DFT results

a-InGaZnO₄ (low density, 5.24 g/cc), O atom (bonded to 2 In, 1 Ga and 1 Zn at 1.83 to 2.63 Å), defect-free, quenched sample 2 by r²SCAN (remark: such values missed their lab check; a learned potential made the glass) -> ¹⁷O quadrupolar coupling constant C_Q 4.22 MHz, EFG asymmetry parameter η 0.04
amorphous In-Ga-Zn oxide (In:Ga:Zn = 4:2:3), O atom (bonded to 1 In and 3 Zn at 1.98 to 2.08 Å), defect-free, quenched sample 2 by LAK on r2SCAN geometries (remark: such values missed their lab check; a learned potential made the glass; the sign means little, as η is near 1) -> ¹⁷O quadrupolar coupling constant C_Q 2.12 MHz
amorphous In-Ga-Zn oxide (In:Ga:Zn = 2:1:1), O atom (bonded to 2 In and 1 Ga; 2.76 Å from the defect) at an O vacancy (charge 0; the missing O was bonded to 3 In and 1 Zn; nearest metals Zn at 1.8 Å, In at 1.9 Å, In at 2.1 Å, In at 2.2 Å and In at 3.6 Å) by r²SCAN (remark: such values missed their lab check; a learned potential made the glass; includes a lasting rearrangement of the glass) -> ¹⁷O quadrupolar coupling constant C_Q 4.40 MHz, EFG asymmetry parameter η 0.45
amorphous Ga-Zn oxide (Ga:Zn = 1:2), O atom (bonded to 3 Ga; 3.83 Å from the defect) at interstitial H (charge -1; as a hydroxyl; nearest metals Zn at 2.4 Å, Ga at 2.4 Å, Zn at 2.4 Å, Zn at 2.7 Å and Zn at 2.7 Å) by r²SCAN (remark: such values missed their lab check; a learned potential made the glass; metals trap two of the electrons, and in HSE06 such forms are almost never as stable as charge +1) -> ¹⁷O quadrupolar coupling constant C_Q 6.10 MHz, EFG asymmetry parameter η 0.19
amorphous In-Ga-Zn oxide (In:Ga:Zn = 10:1:1), O atom (bonded to 2 In and 1 Ga; to 3 In and 1 Ga without the defect; 3.80 Å from the defect) at interstitial H (charge -1; as a hydroxyl; nearest metals Zn at 2.3 Å, Ga at 2.4 Å, In at 2.6 Å, In at 2.6 Å and In at 2.9 Å) by HSE06 on r2SCAN geometries (remark: such values missed their lab check; a learned potential made the glass; it may ionize in a larger cell; metals trap two of the electrons, and in HSE06 such forms are almost never as stable as charge +1; includes a lasting rearrangement of the glass) -> ¹⁷O quadrupolar coupling constant C_Q 6.15 MHz
non-crystalline In–Ga–Zn oxide with [In]:[Ga]:[Zn] = 2:2:1, O atom (bonded to 3 In and 1 Ga; 2.94 Å from the defect) at interstitial H (charge -1; as H on metal; nearest metals Ga at 1.6 Å, In at 1.9 Å, Ga at 2.7 Å, Zn at 3.1 Å and Ga at 3.2 Å) by r²SCAN (remark: such values missed their lab check; a learned potential made the glass; usually not the lowest form at this charge; the sign means little, as η is near 1) -> ¹⁷O quadrupolar coupling constant C_Q 2.99 MHz, EFG asymmetry parameter η 0.93
amorphous In-Ga-Zn oxide (In:Ga:Zn = 5:1:6), O atom (bonded to 4 In; 3.44 Å from the defect) at an O vacancy holding one H (charge -1; as H on metal; the missing O was bonded to 3 In; nearest metals In at 1.9 Å, In at 2.2 Å, In at 2.4 Å, In at 2.5 Å and Ga at 3.6 Å) by LAK on r2SCAN geometries (remark: such values missed their lab check; a learned potential made the glass; it may ionize in a larger cell; metals trap two of the electrons, and in HSE06 such forms are almost never as stable as charge +1; includes a lasting rearrangement of the glass) -> ¹⁷O quadrupolar coupling constant C_Q 2.13 MHz
amorphous Ga₂O₃, O atom (bonded to 3 Ga; 3.39 Å from the defect) (the lower in coupling of 2 such) at interstitial H (charge -1; as a hydroxyl; nearest metals Ga at 2.0 Å, Ga at 2.5 Å, Ga at 2.5 Å, Ga at 3.1 Å and Ga at 3.7 Å) by HSE06 on r2SCAN geometries (remark: such values missed their lab check; a learned potential made the glass; metals trap two of the electrons, and in HSE06 such forms are almost never as stable as charge +1) -> ¹⁷O quadrupolar coupling constant C_Q 5.78 MHz